Q: What does HSE06 with spin-orbit coupling give for SrGe4 in R-3m?
A: The Eg (HSE06+SOC) is 0.00 eV and the E_inv (HSE06, negative for inverted bands) is -0.53 eV.

Q: What does HSE06 with spin-orbit coupling, spins along c give for hexagonal NiSe in P6₃/mmc, no. 194 (spins: c)?
A: The Eg (HSE06+SOC) is 1.08 eV.